DFT results

* PdPr2Sb4 (P-4m2, no. 115): PBEsol volume 26.9 Å³ per atom
* tantalum dioxide chloride (Pnma, no. 62): r2SCAN+rVV10 rigidity modulus 28 GPa, modulus of elasticity in tension 70 GPa
* YCaCs2I6 (P-6m2, no. 187), species: I, start: crystal: r2SCAN (remark: the crystal is unstable) ΔE_rxn for decomposition yielding solid iodine 2.00 eV per I atom
* H22Si12C4O21 (R3): r2SCAN+rVV10 ΔHf -1.68 eV atom⁻¹
* GaCuLa2O6 (P2_1/c, no. 14): r2SCAN volume 11.8 Å³ per atom
* CuCrO4 (Cmcm): r2SCAN+U net magnetic moment μ 0.00 μB/atom
* Pb5KF11 (Amm2, no. 38): HSE06 computed band gap Eg 4.56 eV
* RbMgFeF6 (Ima2): r2SCAN+U ΔHf -3.17 eV atom⁻¹
* potassium gallium disulfide (I-42d, no. 122): HSE06 computed band gap Eg 3.71 eV
* SnTl4TeS2 (I4/mcm, no. 140), no spin: r2SCAN density ρ 8.05 g/cm^3, energy of cohesion 2.83 eV atom⁻¹
* holmium chromate(V) (I4_1/amd, no. 141): PBE ΔHf -2.65 eV atom⁻¹
* GaReSi (P3_212, no. 153): r2SCAN density ρ 11.58 g/cm^3, ΔE vs. competing phases 67 meV/atom, energy of cohesion 5.23 eV atom⁻¹
* HgBaF4 (I4_1/amd, no. 141): r2SCAN+rVV10 density ρ 6.90 g/cm^3, energy of cohesion 3.98 eV atom⁻¹
* AlCuY (P-62m, no. 189): r2SCAN density ρ 5.22 g/cm^3, ΔE vs. competing phases -49 meV/atom, energy of cohesion 4.35 eV atom⁻¹, DOS(EF) 0.60 per eV per atom
* AgBiS2 (P-3m1): HSE06 computed band gap Eg 1.33 eV [measured: AgBiS2 (phase not stated): band gap 0.9 eV (reflectivity)]
* Tc3FeO12 (R-3c, no. 167): r2SCAN ΔHf -1.46 eV atom⁻¹